Computed values

Calculations on Ga-site Ca next to an interstitial F atom in wurtzite GaN [P6₃mc] (charge -1, spin 1/2, about C1 symmetry, nucleus: F with 3 Ga at 2.00 to 2.19 Å, 1 Ca at 2.19 Å and 1 N at 2.25 Å, part of the defect, 2.25 Å from the atom with the most spin) with PBEsol on HSE06 geometries (remark: in a test radical the isotropic part was over 25% off the all-electron value) yield a ¹⁹F isotropic hfc constant of 27.5 MHz and a ¹⁹F axial hyperfine parameter (A∥ − a_iso)/2 of 90.1 MHz.

With DD-PBE0 on HSE06 geometries, we obtain for O-site F next to Hf-site Mg in ordered Hf₀.₅Zr₀.₅O₂ [Pc] (polar orthorhombic phase, Hf and Zr in alternate (001) planes, charge 0, spin 1/2, on the O site with 1 Hf and 2 Zr at a mean 2.11 Å, about C1 symmetry, nucleus: F with 2 Zr at 2.11 to 2.25 Å and 1 Mg at 2.28 Å, part of the defect, 3.03 Å from the atom with the most spin) (remark: this charge is never the stable one) a ¹⁹F isotropic hfc constant of -1.36 MHz, a ¹⁹F axial hyperfine parameter (A∥ − a_iso)/2 of 4.23 MHz and a Voronoi atomic spin population ρ of 0.001 electrons.

Calculations on Hf-site Ti next to an interstitial F atom in baddeleyite-type HfO₂ (charge -2, spin 1/2, about C1 symmetry, nucleus: F with 3 Hf at 2.19 to 2.37 Å and 5 O at 2.28 to 2.52 Å, part of the defect, 3.25 Å from the atom with the most spin) with DD-PBE0 on HSE06 geometries yield a ¹⁹F isotropic hfc constant of -0.95 MHz, a ¹⁹F axial hyperfine parameter (A∥ − a_iso)/2 of 3.14 MHz and a Voronoi atomic spin population ρ of 0.003 electrons.

With HSE06 hybrid DFT, we obtain for Al-site Ca next to O-site F in corundum (Al₂O₃) (charge -1, spin 1/2, about C1 symmetry, nucleus: F with 1 Al at 1.72 Å and 1 Ca at 2.09 Å, part of the defect, 2.66 Å from the atom with the most spin) (remark: this charge is never the stable one; in a test radical the isotropic part was over 25% off the all-electron value) a ¹⁹F isotropic hfc constant of 963 MHz and a ¹⁹F axial hyperfine parameter (A∥ − a_iso)/2 of 122 MHz.

With HSE06 hybrid DFT, we obtain for O-site F next to a Si-site vacancy in zircon-type ZrSiO₄ (charge 0, spin 1/2, about Cs symmetry, nucleus: F with 2 Zr at 2.04 to 2.24 Å, part of the defect, 2.65 Å from the atom with the most spin) (remark: in a test radical the isotropic part was over 25% off the all-electron value) a ¹⁹F isotropic hfc constant of -7.36 MHz and a ¹⁹F axial hyperfine parameter (A∥ − a_iso)/2 of 2.16 MHz.

Calculations on O-site F next to Zr-site Ga in monoclinic ZrO₂ [P2₁/c] (charge -1, spin 1/2, on the O site with 3 Zr at a mean 2.09 Å, about C1 symmetry, nucleus: F with 2 Zr at 2.09 to 2.21 Å, part of the defect, 2.43 Å from the atom with the most spin) with HSE06 hybrid DFT (remark: this charge is never the stable one; in a test radical the isotropic part was over 25% off the all-electron value) yield a ¹⁹F isotropic hfc constant of 453 MHz and a ¹⁹F axial hyperfine parameter (A∥ − a_iso)/2 of 32.8 MHz.

With DD-PBE0 on HSE06 geometries, we obtain for O-site F next to an interstitial H atom in zircon-type HfSiO₄ (charge -1, spin 1/2, about C1 symmetry, nucleus: F with 1 Si at 1.98 Å, 1 H at 2.03 Å and 2 Hf at 2.25 to 2.26 Å, part of the defect, 2.26 Å from the atom with the most spin) (remark: this charge is never the stable one) a ¹⁹F isotropic hfc constant of 3.60 MHz, a ¹⁹F axial hyperfine parameter (A∥ − a_iso)/2 of 18.2 MHz and a Voronoi atomic spin population ρ of 0.028 electrons.

Calculations on Ge-site B next to an interstitial F atom in zinc-blende Si₀.₅Ge₀.₅ (an ordered alloy, charge -1, spin 1/2, about Cs symmetry, nucleus: F with 1 Si at 1.65 Å, part of the defect, 2.24 Å from the atom with the most spin) with PBEsol on HSE06 geometries (remark: this charge is never the stable one; probably depends on the cell's size; in a test radical the isotropic part was over 25% off the all-electron value) yield a ¹⁹F isotropic hfc constant of 272 MHz and a ¹⁹F axial hyperfine parameter (A∥ − a_iso)/2 of 17.2 MHz.

Calculations on O-site F next to O-site F in alpha-quartz GeO₂ (charge +1, spin 1/2, about C1 symmetry, nucleus: F with 1 Ge at 1.79 Å, part of the defect, 2.18 Å from the atom with the most spin) with DD-PBE0 on HSE06 geometries (remark: this charge is never the stable one) yield a ¹⁹F isotropic hfc constant of 782 MHz, a ¹⁹F axial hyperfine parameter (A∥ − a_iso)/2 of 152 MHz and a Voronoi atomic spin population ρ of 0.102 electrons.

With r²SCAN on HSE06 geometries, we obtain for Si-site P next to an interstitial F atom in 4H-SiC (4H polytype, charge +1, spin 1/2, on the quasi-cubic site of Si, about C1 symmetry, nucleus: F with 1 Si at 1.64 Å, part of the defect, 2.02 Å from the atom with the most spin) (remark: this charge is never the stable one; in a test radical the isotropic part was over 25% off the all-electron value) a ¹⁹F isotropic hfc constant of 712 MHz and a ¹⁹F axial hyperfine parameter (A∥ − a_iso)/2 of 152 MHz.

With r²SCAN on HSE06 geometries, we obtain for La-site Al next to O-site F in hexagonal La₂O₃ [P3̄m1] (charge 0, spin 1/2, on the O site with 6 La at a mean 2.73 Å, about C1 symmetry, nucleus: F with 5 La at 2.56 to 2.91 Å and 1 O at 2.94 Å, part of the defect, 2.72 Å from the atom with the most spin) (remark: the cell is far too small for this state; in a test radical the isotropic part was over 25% off the all-electron value) a ¹⁹F isotropic hfc constant of 6.65 MHz and a ¹⁹F axial hyperfine parameter (A∥ − a_iso)/2 of 0.49 MHz.